Computed values

Formula & Space group & Case & Theory & Computed bandgap energy [eV] \\
\hline
Ga4B3As7 & R3m & - & DFT (LDA) & 0.26 \\
Li2AcAlTeSe2S & P1 & - & MN15-L & 2.34 \\
Ba3Al3Ge2SbO14 & P321 & lattice fixed to that of Ba3Ga3Ge2SbO14 & hybrid DFT (HSE06) & 5.28 \\
Ca3Sn2PbTe6 & C2/m & - & DD-r2SCANH+SOC & 0.20 \\